DFT results

Crystal; Symmetry; Case; Theory; Calculated electronic band gap [eV]
Ni5CuAl4 (1 1 0); P4/mmm; 4.1 Å film; DFT-HSE06; 0.00